DFT results

hybrid DFT (HSE06) run on monoclinic HfO2 [P21/c], B interstitial defect (B(i)) finished: shortest B–O separation, defect charge -3 = 1.41 angstrom
hybrid DFT (HSE06) run on body-centered tetragonal NbO2 [I41/a], B interstitial defect (B(i)) (remark: this charge state isn't settled) finished: shortest B–O separation, defect charge +7 = 1.50 angstrom, shortest B–O separation, defect charge +5 = 1.47 angstrom, shortest B–O separation, defect charge +3 = 1.47 angstrom, shortest B–O separation, defect charge +2 = 1.47 angstrom
hybrid DFT (HSE06) run on ordered Mg0.5Zn0.5O [Pmc21], B substitutional on O (B(O)), ordered alloy, lattice site 2a, coordination shell Mg ×2, Zn ×2 at avg. 1.98 Å finished: shortest B–O separation, defect charge +5 = 1.39 angstrom, off-center displacement of B (charge state +5) = 2.10 angstrom, shortest B–O separation, defect charge +3 = 1.37 angstrom, off-center displacement of B (charge state +3) = 2.60 angstrom, shortest B–O separation, defect charge +2 = 1.37 angstrom, off-center displacement of B (charge state +2) = 2.38 angstrom
hybrid DFT (HSE06) run on ZrSiO4 [I41/amd], B on Si's site finished: shortest B–O separation, defect charge +2 = 1.33 angstrom, off-center displacement of B (charge state +2) = 0.52 angstrom, shortest B–O separation, defect charge +1 = 1.38 angstrom, off-center displacement of B (charge state +1) = 0.38 angstrom, shortest B–O separation, defect charge -1 = 1.49 angstrom, off-center displacement of B (charge state -1) = 0.01 angstrom
DD-RSH-CAM run on ceria (CeO2) [Fm-3m], B on Ce's site finished: shortest B–O separation, defect charge +1 = 1.34 angstrom, off-center displacement of B (charge state +1) = 1.30 angstrom